Formula & Symmetry & System & Functional & Remark & Result \\
\hline
monoclinic FeAuAs$_4$ & P2/m & - & SevenNet-l3i5 (machine-learned potential) & doubtful: it relaxed to a cell whose proportions differ from the given one's by over 8% & softest optical mode frequency at q = 0 (negative if unstable) 72.84 cm⁻¹ \\
orthorhombic VMnCoNi & Pmmm & - & DFT (PBEsol) & doubtful & softest optical mode frequency at q = 0 (negative if unstable) 200.3 cm⁻¹ \\
cubic Mg$_6$TiS$_8$ & Fm$\bar{3}$m & - & SevenNet-l3i5 (machine-learned potential) & - & softest optical mode frequency at q = 0 (negative if unstable) 73.64 cm⁻¹ \\
Li2CN2 & I4/mmm & +1% biaxial strain in the (001) plane & DFT (LDA) & - & softest optical mode frequency at q = 0 (negative if unstable) 294.5 cm⁻¹; one-third of the trace of the high-frequency dielectric tensor 2.817; zero-frequency electronic refractive index (directional average) 1.678; birefringence n$_∥$ − n$_⊥$ relative to the optic axis 0.458 \\